Calculated properties

The (0001) surface of alpha-aluminum oxide (6.6 Å film) was studied in HSE06@PBE, where its ionization potential equals 8.2 eV.